First-principles data

Crystal & Case & Method & Remark & Result \\
\hline
V_O+NH defect near the interface of a GeO$_2$ layer on Ge(001) & in the amorphous GeO$_2$, 0.4 Å away from interface 1 & HISS & one site in one model; not checked against measurements & BE relative to a free NH radical (positive = bound), charge state 0 initial and final 4.84 eV; binding energy of NH (positive for bound) referenced to the free NH radical, E$_F$ at the valence-band maximum of Ge 4.84 eV; E$_{bind}$ (gas-phase NH radical reference, >0 = bound), E$_F$ at midgap of Ge 4.84 eV; binding energy (positive if bound) relative to a free NH radical, Fermi level at the CBM of Ge 4.84 eV \\
O vacancy with added NH near the interface of SiO2 on Si(001) (model 2) & in the amorphous SiO$_2$, 0.2 Å away from interface 1 & r2SCAN & one site in one model; not checked against measurements & BE relative to a free NH radical (positive = bound), charge state 0 initial and final 6.37 eV; binding energy of NH (positive for bound) referenced to the free NH radical, E$_F$ at the valence-band maximum of Si 6.37 eV; E$_{bind}$ (gas-phase NH radical reference, >0 = bound), E$_F$ at midgap of Si 6.37 eV; binding energy (positive if bound) relative to a free NH radical, Fermi level at the CBM of Si 6.37 eV \\
V_O with NH added, near the amorphous HfO$_2$/amorphous SiO$_2$ interface & in the amorphous HfO$_2$, 0.3 Å away from interface 1 & HSE06 & one site in one model; a lower structure may be missing; not checked against measurements & BE relative to a free NH radical (positive = bound), charge state +2 initial and final 1.90 eV; energy gain upon attaching a gas-phase NH radical (E$_F$ − E$_{VBM}$ = 0 in amorphous HfO$_2$) 1.90 eV; binding energy with respect to the gas-phase NH radical (positive when bound) for a Fermi level in the middle of the amorphous HfO$_2$ band gap 5.25 eV \\